DFT results

isolated system of one neutral neon atom and one neutral magnesium atom, lowest electronic state found, spin-unrestricted by scalar-relativistic r2SCAN (remark: spin-contaminated, so the true ground state's may differ) => N↑ − N↓ at 0.1 Å separation 2